First-principles data

MACE-MPA-0 (machine-learned potential) run on Ba₂SrZr₃O₉ in P4/mmm finished: bulk modulus = 152 GPa
PET-OMat-S (machine-learned potential) run on PdPtTe₂Se₂ in P2/m finished: bulk modulus = 47 GPa